Simulation summary

We ran PBEsol on perovskite KTaO3 ((001) film at +3% biaxial strain, space group Amm2, pseudocubic axes a ≤ b) (remark: not checked against measurements) and found that its mean Ta polar displacement ⟨u_a⟩ is 0.136 angstrom, its mean Ta polar displacement along the b axis is 0.136 angstrom and its average Ta polar off-centering along c is 0.000 angstrom.